* BaPtGaAl2 (space group I4mm): r²SCAN number of electrons in occupied 5p states per Ba atom 5.9, normalized first moment of the occupied Ba 5p projected density of states about E_F -13.10 eV, number of electrons in occupied 5d states per Pt atom 9.1, normalized first moment of the occupied Pt 5d projected density of states about E_F -3.54 eV, number of electrons in occupied 4s states per Ga atom 1.3, normalized first moment of the occupied Ga 4s projected density of states about E_F -5.98 eV
* Mg4Se3S (space group R3m): r2SCAN+rVV10 number of electrons in occupied 4p states per Se atom 5.4, centroid of the occupied Se 4p PDOS (E_VBM = 0) -1.36 eV, number of electrons in occupied 3p states per S atom 5.4, centroid of the occupied S 3p PDOS (E_VBM = 0) -1.80 eV
* CaFeV(P2O7)2 (space group P1): r2SCAN+U number of electrons in occupied 3d states per Fe atom 5.6, centroid of the occupied Fe 3d PDOS (E_VBM = 0) -7.07 eV, number of electrons in occupied 3d states per V atom 3.0, centroid of the occupied V 3d PDOS (E_VBM = 0) -2.20 eV, number of electrons in occupied 3p states per P atom 1.1, centroid of the occupied P 3p PDOS (E_VBM = 0) -6.74 eV
* Ba2PuO5 (space group C2/c): r2SCAN+U number of electrons in occupied 5p states per Ba atom 5.9, centroid of the occupied Ba 5p PDOS (E_VBM = 0) -11.16 eV, number of electrons in occupied 6d states per Pu atom 1.6, centroid of the occupied Pu 6d PDOS (E_VBM = 0) -3.41 eV, number of electrons in occupied 5f states per Pu atom 4.7, centroid of the occupied Pu 5f PDOS (E_VBM = 0) -1.98 eV
* LaPt2CuGa2 (space group Cmmm): r²SCAN number of electrons in occupied 3d states per Cu atom 9.7, normalized first moment of the occupied Cu 3d projected density of states about E_F -3.33 eV, number of electrons in occupied 4s states per Ga atom 1.2, normalized first moment of the occupied Ga 4s projected density of states about E_F -7.30 eV, number of electrons in occupied 4p states per Ga atom 2.3, normalized first moment of the occupied Ga 4p projected density of states about E_F -3.78 eV
* Co2IrAl4 (space group R-3m): r²SCAN number of electrons in occupied 3d states per Co atom 8.1, normalized first moment of the occupied Co 3d projected density of states about E_F -1.47 eV, number of electrons in occupied 5d states per Ir atom 8.2, normalized first moment of the occupied Ir 5d projected density of states about E_F -3.53 eV, number of electrons in occupied 3p states per Al atom 2.2, normalized first moment of the occupied Al 3p projected density of states about E_F -3.92 eV
* Zn3P2S8 (space group P-4n2): r²SCAN number of electrons in occupied 3d states per Zn atom 10, centroid of the occupied Zn 3d PDOS (E_VBM = 0) -6.44 eV, number of electrons in occupied 3p states per P atom 2.8, number of electrons in occupied 3p states per S atom 4.7, centroid of the occupied S 3p PDOS (E_VBM = 0) -2.67 eV
* Tl2TcF7 (space group C2/c): r²SCAN number of electrons in occupied 6s states per Tl atom 1.9, centroid of the occupied Tl 6s PDOS (E_VBM = 0) -2.38 eV, number of electrons in occupied 6p states per Tl atom 0.4, centroid of the occupied Tl 6p PDOS (E_VBM = 0) -3.93 eV, number of electrons in occupied 4d states per Tc atom 4.3, centroid of the occupied Tc 4d PDOS (E_VBM = 0) -4.48 eV
* Sc2CuSn6 (space group Cmmm): r²SCAN number of electrons in occupied 5p states per Sn atom 2.7, normalized first moment of the occupied Sn 5p projected density of states about E_F -3.31 eV
* Ca2Ir2Ga (space group C2/c): r²SCAN number of electrons in occupied 5d states per Ir atom 8.4, normalized first moment of the occupied Ir 5d projected density of states about E_F -2.18 eV, number of electrons in occupied 4s states per Ga atom 1.4, normalized first moment of the occupied Ga 4s projected density of states about E_F -6.51 eV, number of electrons in occupied 4p states per Ga atom 2.4, normalized first moment of the occupied Ga 4p projected density of states about E_F -2.89 eV
* KAuSe3 (space group C2/c): r2SCAN+rVV10 number of electrons in occupied 3p states per K atom 6.0, centroid of the occupied K 3p PDOS (E_VBM = 0) -13.60 eV, number of electrons in occupied 5d states per Au atom 9.6, centroid of the occupied Au 5d PDOS (E_VBM = 0) -3.36 eV, number of electrons in occupied 4p states per Se atom 4.4, centroid of the occupied Se 4p PDOS (E_VBM = 0) -2.70 eV
* ScAl2Sn (space group I4/mmm): r²SCAN number of electrons in occupied 3d states per Sc atom 2.2, normalized first moment of the occupied Sc 3d projected density of states about E_F -1.82 eV, number of electrons in occupied 3p states per Al atom 2.2, normalized first moment of the occupied Al 3p projected density of states about E_F -3.40 eV, number of electrons in occupied 5s states per Sn atom 1.4, normalized first moment of the occupied Sn 5s projected density of states about E_F -7.33 eV
* Bi2SnS4 (space group Pnma): r2SCAN+rVV10 number of electrons in occupied 3p states per S atom 4.7, centroid of the occupied S 3p PDOS (E_VBM = 0) -2.72 eV
* Y6CoIn2 (space group Imm2): r²SCAN number of electrons in occupied 4d states per Y atom 2.0, normalized first moment of the occupied Y 4d projected density of states about E_F -1.28 eV, number of electrons in occupied 3d states per Co atom 7.9, normalized first moment of the occupied Co 3d projected density of states about E_F -1.73 eV, number of electrons in occupied 5s states per In atom 1.2, normalized first moment of the occupied In 5s projected density of states about E_F -5.61 eV
* Rb3CeF6 (space group Fm-3m): r2SCAN+U number of electrons in occupied 2p states per F atom 5.6, centroid of the occupied F 2p PDOS (E_VBM = 0) -5.58 eV
* ZnAm6Si2S14 (space group P3): r²SCAN number of electrons in occupied 3d states per Zn atom 10, normalized first moment of the occupied Zn 3d projected density of states about E_F -6.70 eV, number of electrons in occupied 6d states per Am atom 1.9, number of electrons in occupied 5f states per Am atom 6.4, normalized first moment of the occupied Am 5f projected density of states about E_F -0.80 eV, number of electrons in occupied 3p states per Si atom 2.1
* WMn2 (space group P6_3/mmc): r²SCAN number of electrons in occupied 5d states per W atom 5.1, normalized first moment of the occupied W 5d projected density of states about E_F -2.56 eV, number of electrons in occupied 3d states per Mn atom 5.8, normalized first moment of the occupied Mn 3d projected density of states about E_F -2.77 eV
* Ca4CeTh3As8 (space group R-3m): r2SCAN+rVV10 number of electrons in occupied 5d states per Ce atom 2.2, number of electrons in occupied 4f states per Ce atom 1.0, centroid of the occupied Ce 4f PDOS (E_VBM = 0) -0.60 eV, number of electrons in occupied 6d states per Th atom 2.5, number of electrons in occupied 5f states per Th atom 0.5, centroid of the occupied Th 5f PDOS (E_VBM = 0) -0.91 eV
* CsLiZn2Br6 (space group C2/c): r2SCAN+rVV10 number of electrons in occupied 5p states per Cs atom 6.0, centroid of the occupied Cs 5p PDOS (E_VBM = 0) -6.36 eV, number of electrons in occupied 3d states per Zn atom 10, centroid of the occupied Zn 3d PDOS (E_VBM = 0) -5.42 eV, number of electrons in occupied 4p states per Br atom 5.7, centroid of the occupied Br 4p PDOS (E_VBM = 0) -1.27 eV
* Cu3MoCl9 (space group Cc): r2SCAN+rVV10 number of electrons in occupied 3d states per Cu atom 9.5, normalized first moment of the occupied Cu 3d projected density of states about E_F -1.78 eV, number of electrons in occupied 4d states per Mo atom 4.6, number of electrons in occupied 3p states per Cl atom 5.4, normalized first moment of the occupied Cl 3p projected density of states about E_F -3.40 eV
* Co2(SeO3)Cl2 (space group P2_1/m): r2SCAN+U+rVV10 number of electrons in occupied 3d states per Co atom 7.2, centroid of the occupied Co 3d PDOS (E_VBM = 0) -2.90 eV, number of electrons in occupied 4p states per Se atom 2.0, centroid of the occupied Se 4p PDOS (E_VBM = 0) -5.49 eV, number of electrons in occupied 3p states per Cl atom 5.6, centroid of the occupied Cl 3p PDOS (E_VBM = 0) -2.07 eV
* TlH2I3 (space group C2/c): r2SCAN+rVV10 number of electrons in occupied 6s states per Tl atom 2.0, centroid of the occupied Tl 6s PDOS (E_VBM = 0) -4.11 eV, number of electrons in occupied 6p states per Tl atom 0.9, number of electrons in occupied 1s states per H atom 0.7, centroid of the occupied H 1s PDOS (E_VBM = 0) -4.72 eV, number of electrons in occupied 5p states per I atom 5.2
* La3Au2Sn2 (space group C2/m): r²SCAN number of electrons in occupied 5s states per Sn atom 1.4, normalized first moment of the occupied Sn 5s projected density of states about E_F -7.25 eV, number of electrons in occupied 5p states per Sn atom 2.9, normalized first moment of the occupied Sn 5p projected density of states about E_F -1.93 eV
* ScPS (space group Pnma): r²SCAN number of electrons in occupied 3d states per Sc atom 1.8, number of electrons in occupied 3p states per P atom 3.5, number of electrons in occupied 3p states per S atom 4.7, normalized first moment of the occupied S 3p projected density of states about E_F -3.47 eV